WSi (space group P4/nmm)
functional: PBEsol with spin–orbit coupling
phonon energy ħω below which 50% of the resistivity ρ(77 K) arises: 19 meV

1T-RhTe2 (space group P-3m1)
functional: PBEsol with spin–orbit coupling
phonon energy ħω below which 50% of the resistivity ρ(77 K) arises: 8.9 meV

shandite-type In₂Ni₃Se₂
functional: r²SCAN
phonon energy ħω below which 50% of the resistivity ρ(77 K) arises: 10 meV

A15 PtMo₃
functional: PBEsol with spin–orbit coupling
phonon energy ħω below which 50% of the resistivity ρ(77 K) arises: 9.6 meV

Ga₃Ni₂ (space group P3̄m1)
functional: r²SCAN
phonon energy ħω below which 50% of the resistivity ρ(77 K) arises: 18 meV

Y3NiAl3Ge2 (space group P-62m)
functional: r²SCAN
phonon energy ħω below which 50% of the resistivity ρ(77 K) arises: 17 meV

PaO2 (space group Fm-3m)
functional: r²SCAN
phonon energy ħω below which 50% of the resistivity ρ(77 K) arises: 18 meV

RhRu₃La₂Ge₄ (space group P4̄m2)
functional: r²SCAN
phonon energy ħω below which 50% of the resistivity ρ(77 K) arises: 12 meV

half-Heusler SnAuMg
functional: PBEsol with spin–orbit coupling
phonon energy ħω below which 50% of the resistivity ρ(77 K) arises: 10 meV

ZnCuPdMg₃Y₃ (space group P6̄)
functional: r²SCAN
phonon energy ħω below which 50% of the resistivity ρ(77 K) arises: 11 meV

GaZr₃C (space group Cmcm)
functional: r²SCAN
phonon energy ħω below which 50% of the resistivity ρ(77 K) arises: 15 meV

SnCuSm (space group P6₃mc)
functional: r²SCAN
phonon energy ħω below which 50% of the resistivity ρ(77 K) arises: 13 meV

ZrTa2N (space group P4/nmm)
functional: PBEsol with spin–orbit coupling
phonon energy ħω below which 50% of the resistivity ρ(77 K) arises: 13 meV

MgZrRh4Zn2 (space group P4/mmm)
functional: r²SCAN
phonon energy ħω below which 50% of the resistivity ρ(77 K) arises: 14 meV

Sc5Ru4Pd (space group P4/mmm)
functional: r²SCAN
phonon energy ħω below which 50% of the resistivity ρ(77 K) arises: 16 meV

HgTb (space group Pm3̄m)
functional: r²SCAN
phonon energy ħω below which 50% of the resistivity ρ(77 K) arises: 5.7 meV